Q: What does GGA-PBEsol give for WTeO6 (P4/mbm) (remark: doubtful)?
A: The harmonic average of the effective mass of holes over crystal directions is 1.635 m_e.

Task: estimate the LDA result for ordered Sn0.5Ge0.5O2 (P-421m).
Answer: electron effective mass 0.17 m_e